DD-PBE0 run on interstitial O2 molecule in amorphous In-Ga-Zn oxide (In:Ga:Zn = 1:3:2) (remark: a learned potential made the glass; not checked against measurements; it may sooner change its charge at most sites; a lower hop is often missed; one hop doesn't show how mobile it is; the sites that gave a value needn't be typical) finished: standard deviation across sites next to voids of the minimum single-jump diffusion barrier of O2 (q = 0) = 1.26 eV
HSE06 run on an interstitial N2 molecule in amorphous In-Ga oxide (In:Ga = 3:1) (remark: a learned potential made the glass; not checked against measurements; a lower hop is often missed; one hop doesn't show how mobile it is) finished: standard deviation across sites next to voids of the minimum single-jump diffusion barrier of N2 (q = 0) = 1.01 eV
r2SCAN run on an interstitial O2 molecule in amorphous In-Ga-Zn oxide (In:Ga:Zn = 2:1:1) (remark: a learned potential made the glass; not checked against measurements; only 4 of 8 sites gave a value; it may sooner change its charge at most sites; a lower hop is often missed; one hop doesn't show how mobile it is; the sites that gave a value needn't be typical) finished: standard deviation across sites next to voids of the minimum single-jump diffusion barrier of O2 (q = 0) = 0.95 eV
HISS run on interstitial N2 molecule in amorphous In-Ga-Zn oxide (In:Ga:Zn = 3:1:2) (remark: a learned potential made the glass; not checked against measurements; a lower hop is often missed; one hop doesn't show how mobile it is) finished: standard deviation across sites next to voids of the minimum single-jump diffusion barrier of N2 (q = 0) = 0.82 eV